Computed values

YNiCuZn (R3m); HISS; volume per atom: 17 Å3/atom